Computed values

Q: What does DFT-HSE06 give for Ca₃PI₃ in Pm (with the lattice vectors of Cd₃PI₃)?
A: The calculated E_gap is 1.84 eV.

Task: estimate the DFT-r2SCAN result for RuGe2 in C2/m.
Answer: E_form -0.23 eV per atom

Q: What does DFT-r2SCAN give for ordered In₀.₈Al₀.₂N in R3m (under uniaxial strain of -1.5% in the [11̄00] direction)?
A: The E(ε) − E(0) is 1.690 meV atom⁻¹ and the uniaxial stress (tension positive) is -2.444 GPa.

Task: estimate the DFT-PBEsol result for the yttrium gold selenide YAuSe₂ in C2/m.
Answer: compression modulus 50 GPa

Q: What does DFT-PBEsol give for the manganese iron silicide MnFe₂Si₃ in Cmmm (with the lattice vectors of MnFe₂Ge₃) (remark: without LO-TO splitting)?
A: The highest optical phonon frequency at Γ is 380 1/cm.

Task: estimate the PET-MAD-S 1.6 (machine-learned potential) result for LaGeAl₃ in I4mm.
Answer: min. optical phonon freq. at Γ (imag. as negative) 80.80 1/cm

Measurements on unstrained ZnS (F-43m) find a thermal conductivity of 27 W/(m K) (m-ZnS grade). Measurements on unstrained ZnS (wurtzite, P63mc) find a thermal conductivity of 27 W/(m K) (in the basal plane). Measurements on unstrained ZnS (zincblende, F-43m) find a thermal conductivity of 0.26 W/(cm K) (300 K).
Task: estimate the PET-OMat-S (machine-learned potential) result for wurtzite zinc(II) sulfide (+6.75% shear deformation between [0001] and [112̄0]).
Answer: κ_l,avg (300 K) 28.09 W/m·K, lattice thermal conductivity κ_⊥ (normal to c) at 300 K 28.41 W/m·K, lattice thermal conductivity κ_L along c at 300 K 27.44 W/m·K and average lattice thermal conductivity of the isotopically pure crystal at 300 K 30.20 W/m·K

Q: What does WC give for SrAlAgSn₂ intermetallic in I4̄m2 (remark: doubtful: it relaxed to a cell whose proportions differ from the given one's by over 8%)?
A: The density of states within about 0.2 eV of the Fermi energy is 0.512 states/eV per atom.

Q: What does PET-OMat-S (machine-learned potential) give for HgCd₃S₂Se₂ in P3m1?
A: The E_form is -0.52 eV per atom.

Q: What does DFT (LDA) give for Bi₂CdTe₂Se₂ in C2?
A: The compression modulus is 38 GPa.

Task: estimate the OFR2 result for MgYAu2 in P4/mmm.
Answer: volume 19.9 Å³/atom

Q: What does PET-OMAD-S (machine-learned potential) give for L11 PdPt in R3̄m?
A: The volume is 14.7 Å³/atom.

Q: What does DFT-PBEsol give for Ti3NbMoAl in I4/mmm?
A: The volume is 16.1 Å³/atom.

Q: What does MACE-MPA-0 (machine-learned potential) give for the tin tungsten oxide SnWO₅ in Amm2 (with the lattice vectors of IrWO₅)?
A: The min. optical phonon freq. at Γ (imag. as negative) is 16.88 1/cm.

Task: estimate the DFT-PBEsol result for SrMgPdSi2 in F222.
Answer: volume 19.3 Å³/atom

Task: estimate the DFT-r2SCAN result for VRuAgAu intermetallic in Pmmm (remark: doubtful; without LO-TO splitting).
Answer: highest optical phonon frequency at Γ 217 1/cm